AsMo<sub>3</sub>TaW<sub>10</sub> [P4mm, No. 99]; r²SCAN; E<sub>f</sub>: -0.05 eV per atom
Cd<sub>8</sub>Mg<sub>27</sub>SiTe<sub>36</sub> [P-4m2, No. 115]; HSEsol; E<sub>f</sub>: -0.86 eV per atom
TiMoAl6 [Cmmm]; r²SCAN; E<sub>f</sub>: -0.41 eV per atom
CaAuAs [P63/mmc]; r²SCAN; E<sub>f</sub>: -0.99 eV per atom
As<sub>2</sub>Mg<sub>4</sub>Te<sub>3</sub>Zn<sub>2</sub> [R-3m, No. 166]; r2SCAN+rVV10; E<sub>f</sub>: -0.74 eV per atom
Cs<sub>2</sub>GeMg [Cmcm, No. 63]; r²SCAN; E<sub>f</sub>: -0.15 eV per atom
Au2Sc3Ta2N4 [P-3m1], no spin; r2SCAN+rVV10; E<sub>f</sub>: -1.50 eV per atom
Ba<sub>7</sub>Nb<sub>4</sub>O<sub>24</sub>RbSc<sub>4</sub> [Cm, No. 8]; r²SCAN; E<sub>f</sub>: -3.29 eV per atom
Li2NiTeO6 [P-31c]; r2SCAN+rVV10; E<sub>f</sub>: -1.56 eV per atom
C<sub>3</sub>MgN<sub>2</sub>Ti<sub>4</sub> [R-3m, No. 166]; r²SCAN; E<sub>f</sub>: -1.20 eV per atom
FH<sub>2</sub>InO<sub>2</sub> [Pmn2<sub>1</sub>, No. 31]; HSE06+D3; E<sub>f</sub>: -1.61 eV per atom
B<sub>7</sub>Ir<sub>4</sub>LiN<sub>7</sub>NaPbPt<sub>2</sub>Te<sub>12</sub> [P3, No. 143]; r2SCAN+rVV10; E<sub>f</sub>: -0.77 eV per atom
Gd<sub>4</sub>O<sub>4</sub>Se<sub>4</sub>Ti [C2/m, No. 12]; r²SCAN; E<sub>f</sub>: -2.89 eV per atom
HeBa4Sc4O10 [P4/mmm]; r²SCAN; E<sub>f</sub>: -3.19 eV per atom
Ca4Bi2O [I4/mmm]; r²SCAN; E<sub>f</sub>: -1.73 eV per atom
germanium monoselenide [R-3m, No. 166]; r2SCAN+D4; E<sub>f</sub>: -0.17 eV per atom; vs experimental value: GeSe (Pnma): formation enthalpy = -50.3 kJ/mol (298.15 K)
F<sub>40</sub>LiNi<sub>7</sub>TiY<sub>7</sub> [P1, No. 1]; r2SCAN+U; E<sub>f</sub>: -3.45 eV per atom
Ba31O30(OH)Br [Cm]; PBE0; E<sub>f</sub>: -2.54 eV per atom
AlMoSi [P3<sub>2</sub>12, No. 153]; r²SCAN; E<sub>f</sub>: -0.41 eV per atom
BaFe<sub>3</sub>Si<sub>3</sub> [P6<sub>3</sub>/m, No. 176]; r²SCAN; E<sub>f</sub>: -0.05 eV per atom
BaBi<sub>2</sub>S<sub>4</sub> [C2/c, No. 15]; r²SCAN; E<sub>f</sub>: -0.94 eV per atom
Cs<sub>2</sub>Nb<sub>3</sub>Sb<sub>3</sub> [P-6m2, No. 187]; r2SCAN+rVV10; E<sub>f</sub>: -0.36 eV per atom
In2Ti4N5 [R-3m]; r²SCAN; E<sub>f</sub>: -1.41 eV per atom
titanium(IV) nitride [Cmmm, No. 65]; r²SCAN; E<sub>f</sub>: -1.50 eV per atom